Compound & Symmetry & Method & Remark & Formation enthalpy [eV per atom] \\
\hline
Zr$_{2}$N$_{2}$O & Cm & DFT (r2SCAN) & doubtful: it includes the strain energy of another functional's geometry & -2.38 \\